MACE-MPA-0 (machine-learned potential) gives Co3Cu2 (R-3m) a ΔE_f of 0.0 eV per atom.
hybrid DFT (HSE06) gives MnRhCl6 (C2) (parallel spin alignment) a calculated VBM–CBM gap of 1.4 eV.
RS-DDH predicts that KNiO6I (P312) (+2.4% [0001] uniaxial strain) has a strong-absorption onset (α = 10 μm⁻¹) of 3.741 eV, a reflectivity R(λ = 589 nm) of 12.75 %, a real part of the complex refractive index at 589 nm of 2.111, an extinction coefficient at 589 nm of 0.000, a real part of the complex refractive index at 193 nm of 1.780 and an extinction coefficient at 193 nm of 0.885.
mBEEF gives K2PbSnGeSe4 (Cm) a median photon energy of the optical transitions of 3.988 eV.
DFT (r2SCAN) predicts that strontium orthogermanate (Fddd) (remark: doubtful) has a directionally averaged hole effective mass (harmonic mean) of 1.872 m0.
optB88-vdW gives VNi7Ge2 (I4/mmm) (4 GPa) a DOS within ~0.2 eV of E_F of 0.459 states/eV per atom.
r2SCAN+D3(BJ) predicts that Hf3Se4Te2 (C2/m) has a shortest bond length from Te to its first coordination sphere of 2.877 Å and a first-shell Te bond distance (max.) of 2.877 Å.
hybrid DFT (HSE06) predicts that Sc5AlGaN7 (R3m) has a calculated VBM–CBM gap of 1.2 eV.
MACE-MPA-0 (machine-learned potential) predicts that Zr3PdNiCuAl3 (P-6) has a C44 of 71.24 GPa, a ν_VRH of 0.330, a longitudinal sound speed in the polycrystalline material of 5.371 km/s, a speed of sound (shear waves, polycrystal) of 2.707 km/s and a θ_D from elastic constants of 352.4 K.
LAK gives SiW2AlC2 (P6_3/mmc) (remark: doubtful: it includes the strain energy of another functional's geometry) a ΔE_f of 0.3 eV per atom.
hybrid DFT (HSE06) gives Sr3Ca3HfO8 (C2/m) (-2% uniaxial strain along [001]) a unit-cell parameter a of 9.772 Å, a b of 9.901 Å, a c-axis lattice parameter of 6.766 Å, a theoretical density of 4.833 g cm⁻³, a mean nearest-neighbour distance of 2.284 Å and a shortest bond length from Hf to its first coordination sphere of 2.083 Å.
hybrid DFT (HSE06) predicts that MnAg3 (Pm-3m) (remark: not the ground state) has a calculated VBM–CBM gap of 0.0 eV.
PBE0-1/3 predicts that C36H30O6 (P-1) has a calculated VBM–CBM gap of 2.8 eV.
MACE-MPA-0 (machine-learned potential) gives RhNiAgIr3 (Amm2) a V/N of 15 Å^3/atom.
HISS predicts that Nb3MoAl2B2 (P3m1) has a calculated VBM–CBM gap of 0.0 eV.
hybrid DFT (HSE06) gives BaSrLaFeO6 (F-43m) (remark: not the ground state) a calculated VBM–CBM gap of 2.1 eV.